crystal & symmetry & functional & distance to the next valence band [eV] \\
\hline
La$_{2}$NaO$_{6}$Pa & R3 & r²SCAN & 0.01 \\